Computed values

α-quartz SiO₂ / Tersoff (force field) / relative total energy (C2221 phase taken as zero): -25.22 meV per atom